First-principles data

* low-density amorphous InGaZnO<sub>4</sub> (4.75 g/cm³) with one O atom replaced by N, parent site O, CN = 3: Ga (1.80 Å), Zn (1.91 Å), Zn (2.10 Å): DD-PBE0 (remark: a learned potential made the glass; not checked against measurements, and a related check on crystals missed; a single hole may be bound too weakly; one site in one model) effective correlation energy U_eff 1.02 eV
* Si vacancy near the SiO<sub>2</sub>/4H-SiC(0001) and (000-1) interfaces, SiO<sub>2</sub> on Si-face 4H-SiC(0001), interface 1, 5.8 Å deep in the 4H-SiC, site with 4 C neighbours: DFT-HSE06 (remark: one site in one model; this method missed its lab check) effective correlation energy U_eff at charge state -2 0.81 eV